First-principles data

ZrRuCoIn (F4̄3m)
functional: PBEsol
K0: 185 GPa

MgCdSe2 (Amm2), on the lattice of MgCdTe2
functional: PBEsol
theoretical band gap: 1.03 eV

SiGe₇P₁₆ (R3̄)
functional: PBEsol
atomic volume: 17.2 Å3/atom

Sr₄ZnCdSi₄O₂S₁₂ (P4̄)
functional: HSE06
Debye temperature ΘD from the average sound velocity: 268.9 K